ScRh2PtB (P4/mmm), neutral Pt-on-Rh antisite, 30-atom cell by r2SCAN+SOC -> electronic DOS in a window of about ±0.4 eV centered on the Fermi energy 0.338 states/eV per atom
A15 Nb3Si (Pm-3n), antimony substituting for silicon, 1-in-8 replacement by HSE12s -> electronic DOS in a window of about ±0.4 eV centered on the Fermi energy 0.869 states/eV per atom
SnCu2Te3 (Cm), ruthenium substituting for tin, 1-in-5 replacement by r2SCAN+rVV10 -> electronic DOS in a window of about ±0.4 eV centered on the Fermi energy 0.239 states/eV per atom
Pt9TiHf2 (P4/mmm), neutral interstitial nitrogen, simulation box of 24 atoms by DFT (r2SCAN) -> electronic DOS in a window of about ±0.4 eV centered on the Fermi energy 0.362 states/eV per atom
Al2Co6Rh6NbTa (Imm2) by SOGGA11 -> electronic DOS in a window of about ±0.4 eV centered on the Fermi energy 1.191 states/eV per atom
Al3Ta4 (P6/mmm), vanadium substituting for tantalum (8-fold site), 1-in-16 replacement by r2SCAN+D3(BJ)+SOC -> electronic DOS in a window of about ±0.4 eV centered on the Fermi energy 0.707 states/eV per atom
La5Ag2Zn (I4/mcm), neutral La vacancy (14-fold site), 32-atom cell by DFT (r2SCAN) -> electronic DOS in a window of about ±0.4 eV centered on the Fermi energy 1.111 states/eV per atom
Au4LaCa3 (Im-3m) by DFT (PBEsol) -> electronic DOS in a window of about ±0.4 eV centered on the Fermi energy 0.653 states/eV per atom
Al2Sc6CN (Fm-3m), neutral scandium-on-aluminum antisite, simulation box of 40 atoms by hybrid DFT (HSE06) -> electronic DOS in a window of about ±0.4 eV centered on the Fermi energy 0.338 states/eV per atom
Pt2YGe (Pnma) by MS-PBEl -> electronic DOS in a window of about ±0.4 eV centered on the Fermi energy 0.358 states/eV per atom
Ca4Rh3H12 (Im-3m) by rMS-RPBEl -> electronic DOS in a window of about ±0.4 eV centered on the Fermi energy 0.140 states/eV per atom
In3La5O (Fmmm), tin substituting for indium (9-fold site), 1-in-12 replacement by hybrid DFT (HSE06) -> electronic DOS in a window of about ±0.4 eV centered on the Fermi energy 0.650 states/eV per atom